DFT results

Calculations on PbMg4Ba4Ge3 (space group No. 107) with rSCAN (remark: doubtful: it includes the strain energy of another functional's geometry) yield an energy of mixing ΔE_mix (reference states: BaMgPb and BaMgGe, both in space group P4/nmm) of 14.79 meV/atom.